DFT results

Crystal, Space group, Case, Method, Remark, ΔEf [eV]
Rh2PdSn, I4/mmm, "neutral Rh vacancy, 32-atom cell, from the pure elements", PET-OMAD-S (machine-learned potential), -, 0.6
ordered Mg2Sn0.5Si0.5O4, "P3m1, trigonal", "neutral O vacancy (site 4 of 4), supercell size: 42 atoms, reference: pure elements", r²SCAN+D3(BJ)-ATM, -, 3.6
Fe2CoPt3Ni2, "Pmmm, orthorhombic", "neutral Co-on-Pt antisite (next to 4 Fe, 4 Ni and 4 Pt), supercell size: 32 atoms, reference: pure elements", MS-B86bl, doubtful: it includes the strain energy of another functional's geometry, 0.4
ordered In0.4Al0.6P0.4As0.6, "Cm, monoclinic", "neutral Al vacancy (next to 2 As and 2 P), supercell size: 30 atoms, reference: pure elements", DFT-PBEsol, doubtful, 4.2
Sn3Ge7Si2, "C2, monoclinic", "neutral Sn vacancy (next to 2 Ge and 2 Sn), supercell size: 36 atoms, reference: pure elements", SevenNet-0 (machine-learned potential), -, 0.6
Zr5Al2Sb, "Fmmm, orthorhombic", "neutral Zr vacancy (14-fold site), supercell size: 32 atoms, reference: pure elements", DFT-PBEsol, -, 2.7
YPt2Cu2, "I4/mmm, tetragonal", "neutral Pt vacancy, supercell size: 25 atoms, reference: pure elements", DFT-PBEsol, -, 1.6
SrHfB2C2, "P-3m1, trigonal", "neutral Hf vacancy, supercell size: 24 atoms, reference: pure elements", DFT-PBEsol, -, 1.8
Hf2GaC, "R-3m, rhombohedral", "neutral Ga vacancy, supercell size: 28 atoms, reference: pure elements", DFT-HSE06, doubtful: it includes the strain energy of another functional's geometry, 2.4
Ti5TaC5, "P-1, triclinic", "neutral C vacancy (site 3 of 3), supercell size: 33 atoms, reference: pure elements", SevenNet-0 (machine-learned potential), -, 1.4
NbW2Mo5, "I4/mmm, tetragonal", "neutral Mo vacancy (next to 8 Mo), supercell size: 32 atoms, reference: pure elements", DFT-PBEsol, -, 3.8
ordered RuGe0.5Si0.5, "Fm-3m, cubic", "neutral Ge-on-Ru antisite, supercell size: 32 atoms, reference: pure elements", DFT-HSE06, doubtful: it includes the strain energy of another functional's geometry, 5.3
BaTiN2, P4/nmm, "neutral H interstitial, 32-atom cell, from the pure elements", mBEEF, doubtful: it includes the strain energy of another functional's geometry, 1.0
HfZr2NbZn8, "Cm, monoclinic", "neutral Zr vacancy (next to 1 Hf, 12 Zn and 3 Zr), supercell size: 36 atoms, reference: pure elements", vdW-DF3-opt2, doubtful: it includes the strain energy of another functional's geometry, 1.8
Cu2GeSeTe2, "Cmc2_1, orthorhombic", "neutral Se vacancy, supercell size: 36 atoms, reference: pure elements", DFT-r2SCAN, -, 1.5
PtPd14Cu, Amm2, "neutral O interstitial, 48-atom cell, from the pure elements", DFT-HSE06, doubtful: it includes the strain energy of another functional's geometry, 1.1
Hf2ZrPd9, "P4/mmm, tetragonal", "neutral Zr-on-Hf antisite, supercell size: 24 atoms, reference: pure elements", optB88-vdW, doubtful: it includes the strain energy of another functional's geometry, 0.3
SrCoGe2, "R-3m, rhombohedral", "neutral Sr vacancy, supercell size: 32 atoms, reference: pure elements", DFT-PBEsol, -, 3.0
HfMoSb, "I4/mmm, tetragonal", "neutral Mo-on-Sb antisite, supercell size: 30 atoms, reference: pure elements", DFT-r2SCAN, -, 3.4
Zr6MnIn2, "P-62m, hexagonal", "neutral Zr vacancy (14-fold site), supercell size: 27 atoms, reference: pure elements", DFT-r2SCAN, -, 3.0
Ca3Cu2Zn2Sb4, "P-3m1, trigonal", "neutral Cu vacancy, supercell size: 44 atoms, reference: pure elements", DFT-PBEsol, -, 0.2
Ag2GeTe3, "Cm, monoclinic", "neutral Te-on-Ge antisite, supercell size: 30 atoms, reference: pure elements", MS-PBEl, doubtful: it includes the strain energy of another functional's geometry, 0.9
Rh3Al4, "R-3m, rhombohedral", "neutral H in an interstitial position, supercell size: 28 atoms, chemical potential limit: Rh-rich", DFT-HSE06, doubtful: it includes the strain energy of another functional's geometry, 0.0
InSbSe3, -, "neutral Se vacancy (next to 3 In and 3 Sb) in a sheet, 20-atom cell, from the pure elements", PET-OMat-S (machine-learned potential), -, 1.5